Calculated properties

At the GLLB-SC level, CdHgZn2S4 (P-42m, no. 111) shows a reciprocal of the direction-averaged inverse hole effective mass of 0.344 m0.
At the DFT (PBEsol) level, Ba2Pt (R-3m, no. 166) shows a mean atomic volume of 43 A^3/atom.
At the DFT (PBEsol) level, CsKNa2Te2 (P4mm) shows a heat of formation of -1.0 eV per atom.
According to HISS, MoCu3 (Pmmn, no. 59) (lattice parameters set to MoNi3 values) has an electronic DOS in a window of about ±0.2 eV centered on the Fermi energy of 0.389 states/eV per atom.